Computed values

| formula | symmetry | system | functional | result |
|---|---|---|---|---|
| AlN | P63mc | ordered B-for-Al substitution (1 per 8 Al sites), wurtzite phase, neutral Al7BN8 cell with P3m1 symmetry, under uniaxial tensile stress in the [0001] direction | r²SCAN | separation of the boron–nitrogen neighbours most extended by the load at 0% applied tensile strain 1.597 Å; separation of the boron–nitrogen neighbours most extended by the load at 1% applied tensile strain 1.612 Å; separation of the boron–nitrogen neighbours most extended by the load at 2.5% applied tensile strain 1.638 Å; separation of the boron–nitrogen neighbours most extended by the load at 5% applied tensile strain 1.694 Å; separation of the boron–nitrogen neighbours most extended by the load at 6.2% applied tensile strain 1.748 Å; separation of the boron–nitrogen neighbours most extended by the load at 7.5% applied tensile strain 1.809 Å |
| BN | F-43m | [111] tensile deformation with full transverse and shear relaxation | r²SCAN | separation of the boron–nitrogen neighbours most extended by the load at 0% applied tensile strain 1.563 Å; separation of the boron–nitrogen neighbours most extended by the load at 1% applied tensile strain 1.579 Å; separation of the boron–nitrogen neighbours most extended by the load at 2.5% applied tensile strain 1.605 Å; separation of the boron–nitrogen neighbours most extended by the load at 5% applied tensile strain 1.653 Å; separation of the boron–nitrogen neighbours most extended by the load at 7.5% applied tensile strain 1.712 Å; separation of the boron–nitrogen neighbours most extended by the load at 8.8% applied tensile strain 1.751 Å |